Calculations on GaIn₅P₆ [#156] with SCAN yield a theoretical energy gap of 0.82 eV. Calculations on In4P3As [Cm] with GGA-PBE yield a crystallographic density D_x of 4.783 g cm⁻³, a mean nearest-neighbour (NN) spacing of 2.590 Å, a length of lattice vector a of 14.11 Å, a lattice parameter b of 4.255 Å, a c-axis lattice parameter of 7.366 Å and a β (conventional cell) of 100.1 °.